{"compound": "MgO", "system": "Mg-site vacancy, charge 0, spin 1, about D4h symmetry, nucleus: Mg with 6 O at 2.04 to 2.14 Å, 2.14 Å from the atom with the most spin, mean of 8 alike", "method": "HSE", "remark": "HSE06, which gave the structure, may spread the hole too far; the isotropic part lacks core polarization", "smallest-magnitude principal value of the ²⁵Mg hyperfine tensor [MHz]": 0.93, "intermediate-magnitude principal value of the ²⁵Mg hyperfine tensor [MHz]": 1.22, "magnesium-25 hyperfine interaction along the principal axis of strongest coupling [MHz]": 1.28}